{"compound": "monoclinic CuPd15Ag20", "space_group": "Cm", "method": "HSE06 hybrid DFT", "average DOS within approximately ±0.4 eV of the Fermi level [states/eV per atom]": 0.226}
{"compound": "CoNiCu2", "space_group": "P3m1", "system": "Ga substituting for Ni (next to 3 Co, 3 Cu and 6 Ni), 12.5% Ga", "method": "r2SCAN+rVV10", "average DOS within approximately ±0.4 eV of the Fermi level [states/eV per atom]": 0.601, "near-EF spin polarization [%]": -39.01, "total magnetization of the cell [μB]": 16.27, "largest atomic spin magnetic moment [μB]": 1.921}
{"compound": "Ca4Sn2N", "space_group": "I41/amd", "system": "C substituting for N, 1 in 4", "method": "r2SCAN meta-GGA", "average DOS within approximately ±0.4 eV of the Fermi level [states/eV per atom]": 0.436}
{"compound": "tetragonal La4Ru4SnGeSi2", "space_group": "I4mm", "method": "DFT-LDA", "average DOS within approximately ±0.4 eV of the Fermi level [states/eV per atom]": 0.721}
{"compound": "tetragonal ordered InP0.5As0.5", "space_group": "P4/mmm", "system": "germanium substituting for arsenic, site fraction 1/8", "method": "DFT (PBEsol)", "average DOS within approximately ±0.4 eV of the Fermi level [states/eV per atom]": 0.517}
{"compound": "trigonal Ta2Nb3VC3", "space_group": "P3m1", "system": "neutral vacant vanadium site, 36-atom simulation cell", "method": "HSE06 hybrid DFT", "average DOS within approximately ±0.4 eV of the Fermi level [states/eV per atom]": 0.290}
{"compound": "orthorhombic Ti5In3", "space_group": "Cmmm", "system": "tin substituting for indium (next to 4 In and 8 Ti), site fraction 1/12", "method": "DFT (PBEsol)", "average DOS within approximately ±0.4 eV of the Fermi level [states/eV per atom]": 1.224}
{"compound": "orthorhombic MnNiS4", "space_group": "Imma", "system": "nitrogen substituting for sulfur (next to 2 Mn and 1 Ni), doped with 6.25% nitrogen", "method": "BEEF-vdW", "remark": "not the ground state", "average DOS within approximately ±0.4 eV of the Fermi level [states/eV per atom]": 0.385, "near-EF spin polarization [%]": -10.95, "total magnetization of the cell [μB]": 10.21, "largest atomic spin magnetic moment [μB]": 2.811}
{"compound": "orthorhombic NbPtSi", "space_group": "Pnma", "system": "cobalt substituting for platinum, site fraction 1/8", "method": "HSE06 hybrid DFT", "average DOS within approximately ±0.4 eV of the Fermi level [states/eV per atom]": 0.397}
{"compound": "rhombohedral Ti2Ta2Ru3Cu", "space_group": "R3m", "system": "nickel substituting for copper, site fraction 1/4", "method": "DFT (PBEsol)", "average DOS within approximately ±0.4 eV of the Fermi level [states/eV per atom]": 0.730}
{"compound": "tetragonal CaIrCoSi2", "space_group": "I-4m2", "method": "DFT-LDA", "average DOS within approximately ±0.4 eV of the Fermi level [states/eV per atom]": 0.412}
{"compound": "tetragonal CaSi2", "system": "lanthanum substituting for calcium, site fraction 1/10", "method": "HISS", "average DOS within approximately ±0.4 eV of the Fermi level [states/eV per atom]": 0.218}
{"compound": "HfZrTi2Si8", "space_group": "Pmm2", "method": "r2SCAN meta-GGA", "average DOS within approximately ±0.4 eV of the Fermi level [states/eV per atom]": 0.255}
{"compound": "C11b Ti2Pd", "system": "rhenium substituting for palladium, site fraction 1/9", "method": "r2SCAN meta-GGA", "average DOS within approximately ±0.4 eV of the Fermi level [states/eV per atom]": 0.707}
{"compound": "trigonal Pt2In3", "space_group": "P-3m1", "method": "DFT-LDA", "average DOS within approximately ±0.4 eV of the Fermi level [states/eV per atom]": 0.255}
{"compound": "Ti3Bi", "space_group": "C2", "method": "MVS", "average DOS within approximately ±0.4 eV of the Fermi level [states/eV per atom]": 0.908}